Calculated properties

| crystal | system | functional | remark | result |
|---|---|---|---|---|
| gas-phase proton-transfer reaction Sn(NH$_{2}$)Cl$_{3}$ + NH$_{3}$ → Sn(NH$_{2}$)$_{2}$Cl$_{2}$ + HCl | - | transition-state theory with Eckart tunneling on ωB97M-V//ωB97X-D3(BJ) | this method missed its lab check on rates | log10 of the reaction probability per collision (100 °C, high-pressure limit) -11.0; log10 of the reaction probability per collision (200 °C, high-pressure limit) -9.7; log10 of the reaction probability per collision (300 °C, high-pressure limit) -8.8; log10 of the reaction probability per collision (400 °C, high-pressure limit) -8.2 |
| gas-phase proton-transfer reaction Ti(OH)$_{3}$Cl + H$_{2}$O → Ti(OH)$_{4}$ + HCl | - | transition-state theory with Eckart tunneling on ωB97M-V//ωB97X-D3(BJ) | this method missed its lab check on rates | log10 of the reaction probability per collision (100 °C, high-pressure limit) -7.8; log10 of the reaction probability per collision (200 °C, high-pressure limit) -7.2; log10 of the reaction probability per collision (300 °C, high-pressure limit) -6.7; log10 of the reaction probability per collision (400 °C, high-pressure limit) -6.4 |
| gas-phase reaction CoCp(CO)2 + SiF(OSiH3)3 → CoF(CO)2 + Si(OSiH3)3(cyclo[CHCHCHCHCH]) | second reactant: a molecular model of a fluoride; surface modeled: silica | transition-state theory with Eckart tunneling on ωB97M-V//ωB97X-D3(BJ) | not checked against measurements; another of the model's groups binds in the highest saddle, which may lie too low; needs a change of spin, so may be far slower; another path, which needs no crossing of spins, may set the rate | log10 of the reaction probability per collision (100 °C, triplet path, high-pressure limit) -27.3; log10 of the reaction probability per collision (200 °C, triplet path, high-pressure limit) -22.3; log10 of the reaction probability per collision (300 °C, triplet path, high-pressure limit) -19.5; log10 of the reaction probability per collision (400 °C, triplet path, high-pressure limit) -17.6 |
| the gas-phase reaction WF6 + Si(OH)(OSiH3)3 → W(OH)F5 + SiF(OSiH3)3 | second reactant: a molecular model of a lone silanol; surface modeled: silica | transition-state theory with Eckart tunneling on ωB97M-V//ωB97X-D3(BJ) | not checked against measurements; a lower saddle may exist | log10 of the reaction probability per collision (100 °C, high-pressure limit) -15.4; log10 of the reaction probability per collision (200 °C, high-pressure limit) -13.7; log10 of the reaction probability per collision (300 °C, high-pressure limit) -12.6; log10 of the reaction probability per collision (400 °C, high-pressure limit) -11.8 |
| gas-phase proton-transfer reaction Al(C$_{2}$H$_{5}$)$_{3}$ + PH$_{3}$ → Al(C$_{2}$H$_{5}$)$_{2}$(PH$_{2}$) + C$_{2}$H$_{6}$ | - | transition-state theory with Eckart tunneling on ωB97M-V//ωB97X-D3(BJ) | this method missed its lab check on rates | log10 of the reaction probability per collision (100 °C, high-pressure limit) -15.7; log10 of the reaction probability per collision (200 °C, high-pressure limit) -13.4; log10 of the reaction probability per collision (300 °C, high-pressure limit) -11.8; log10 of the reaction probability per collision (400 °C, high-pressure limit) -10.7 |
| the gas-phase ligand exchange GeH4 + BCl3 → GeH3Cl + BHCl2 | - | transition-state theory with Eckart tunneling on ωB97M-V//ωB97X-D3(BJ) | not checked against measurements | log10 of the reaction probability per collision (100 °C, high-pressure limit) -18.6; log10 of the reaction probability per collision (200 °C, high-pressure limit) -15.4; log10 of the reaction probability per collision (300 °C, high-pressure limit) -13.3; log10 of the reaction probability per collision (400 °C, high-pressure limit) -11.8 |
| MoOCl$_{4}$(g) + CH$_{3}$C(O)OH(g) → MoO(CH$_{3}$C(O)O)Cl$_{3}$(g) + HCl(g) | - | transition-state theory with Eckart tunneling on ωB97M-V//ωB97X-D3(BJ) | this method missed its lab check on rates; overstated, as the saddle lies below the reactants | log10 of the reaction probability per collision (100 °C, high-pressure limit) -3.3; log10 of the reaction probability per collision (200 °C, high-pressure limit) -3.7; log10 of the reaction probability per collision (300 °C, high-pressure limit) -4.0; log10 of the reaction probability per collision (400 °C, high-pressure limit) -4.1 |
| the gas-phase protolysis MoBr4 + (CH3)3CNH2 → Mo((CH3)3CNH)Br3 + HBr | - | transition-state theory with Eckart tunneling on ωB97M-V//ωB97X-D3(BJ) | this method missed its lab check on rates | log10 of the reaction probability per collision (100 °C, high-pressure limit) -10.8; log10 of the reaction probability per collision (200 °C, high-pressure limit) -9.7; log10 of the reaction probability per collision (300 °C, high-pressure limit) -8.9; log10 of the reaction probability per collision (400 °C, high-pressure limit) -8.4 |
| MoCl$_{4}$ + GeH$_{4}$ → MoH(GeH$_{3}$)Cl$_{4}$ (gas phase, oxidative addition) | - | transition-state theory with Eckart tunneling on ωB97M-V//ωB97X-D3(BJ) | this method missed its lab check on rates; part of the path wasn't followed, so the barrier may be higher; needs a change of spin, so may be far slower; may be far slower at low pressure; a path in another spin may be far faster | log10 of the reaction probability per collision (100 °C, singlet path, high-pressure limit) -23.8; log10 of the reaction probability per collision (200 °C, singlet path, high-pressure limit) -19.6; log10 of the reaction probability per collision (300 °C, singlet path, high-pressure limit) -16.9; log10 of the reaction probability per collision (400 °C, singlet path, high-pressure limit) -14.9 |
| gas-phase reaction Ru(cyclo[CHCHCHCHN])(EtCp) + Si(OH)3(Si(OH)3) → Ru(Si(OH)3)(EtCp) + Si(OH)3(cyclo[NCHCHCHCH]) | second reactant: a molecular model of an oxygen vacancy, which is an Si-Si bond; surface modeled: silica | transition-state theory with Eckart tunneling on ωB97M-V//ωB97X-D3(BJ) | not checked against measurements; in ωB97M-V at 300 °C it's limited by the products' separation, so only an upper bound; the new group bends back onto the metal, which a surface may not allow; another of the model's groups binds in the highest saddle, which may lie too low | log10 of the reaction probability per collision (100 °C, high-pressure limit) -18.1; log10 of the reaction probability per collision (200 °C, high-pressure limit) -14.2; log10 of the reaction probability per collision (300 °C, high-pressure limit) -11.6; log10 of the reaction probability per collision (400 °C, high-pressure limit) -10.4 |
| Ru(C$_{6}$H$_{6}$) + HF → RuH(C$_{6}$H$_{6}$)F (gas phase, oxidative addition) | - | transition-state theory with Eckart tunneling on ωB97M-V//ωB97X-D3(BJ) (ωB97X-V for some structures) | this method missed its lab check on rates; needs a change of spin, so may be far slower; may be far slower at low pressure; a path in another spin may be far faster | log10 of the reaction probability per collision (100 °C, triplet path, high-pressure limit) -6.7; log10 of the reaction probability per collision (200 °C, triplet path, high-pressure limit) -5.7; log10 of the reaction probability per collision (300 °C, triplet path, high-pressure limit) -5.0; log10 of the reaction probability per collision (400 °C, triplet path, high-pressure limit) -4.5 |
| the gas-phase insertion Sn(CH3)4 + SiHCl → Sn(SiHClCH3)(CH3)3 | - | transition-state theory with Eckart tunneling on ωB97M-V//ωB97X-D3(BJ) | this method missed its lab check on rates; may be far slower at low pressure | log10 of the reaction probability per collision (100 °C, high-pressure limit) -8.1; log10 of the reaction probability per collision (200 °C, high-pressure limit) -7.4; log10 of the reaction probability per collision (300 °C, high-pressure limit) -7.0; log10 of the reaction probability per collision (400 °C, high-pressure limit) -6.6 |
| gas-phase proton-transfer reaction Ga(CH$_{3}$)$_{2}$F + HF → Ga(CH$_{3}$)F$_{2}$ + CH$_{4}$ | - | transition-state theory with Eckart tunneling on ωB97M-V//ωB97X-D3(BJ) | this method missed its lab check on rates | log10 of the reaction probability per collision (100 °C, high-pressure limit) -8.0; log10 of the reaction probability per collision (200 °C, high-pressure limit) -7.2; log10 of the reaction probability per collision (300 °C, high-pressure limit) -6.6; log10 of the reaction probability per collision (400 °C, high-pressure limit) -6.2 |
| the gas-phase abstraction Al(C2H5)3 + O → Al(CH3CH)(C2H5)2 + OH | - | transition-state theory with Eckart tunneling on ωB97M-V//ωB97X-D3(BJ) | in ωB97M-V at 300 °C it's limited by collisions, so only an upper bound; overstated, as the saddle lies below the reactants; the pair may be trapped as a complex | log10 of the reaction probability per collision (100 °C, high-pressure limit) 0.0; log10 of the reaction probability per collision (200 °C, high-pressure limit) 0.0; log10 of the reaction probability per collision (300 °C, high-pressure limit) 0.0; log10 of the reaction probability per collision (400 °C, high-pressure limit) 0.0 |
| homogeneous gas reaction GeH$_{4}$ + SiHCl → GeH$_{3}$SiH$_{2}$Cl (bond insertion) | - | transition-state theory with Eckart tunneling on ωB97M-V//ωB97X-D3(BJ) | this method missed its lab check on rates; a lower saddle may exist; may be far slower at low pressure | log10 of the reaction probability per collision (100 °C, high-pressure limit) -6.2; log10 of the reaction probability per collision (200 °C, high-pressure limit) -5.7; log10 of the reaction probability per collision (300 °C, high-pressure limit) -5.3; log10 of the reaction probability per collision (400 °C, high-pressure limit) -5.0 |
| the gas-phase protolysis Co(acac)2 + HI → Co(acac)I + Hacac | Hacac: acetylacetone (enol), acac: acetylacetonate | transition-state theory with Eckart tunneling on ωB97M-V//ωB97X-D3(BJ) | this method missed its lab check on rates; overstated, as the saddle lies below the reactants | log10 of the reaction probability per collision (100 °C, high-pressure limit) -3.3; log10 of the reaction probability per collision (200 °C, high-pressure limit) -3.4; log10 of the reaction probability per collision (300 °C, high-pressure limit) -3.5; log10 of the reaction probability per collision (400 °C, high-pressure limit) -3.6 |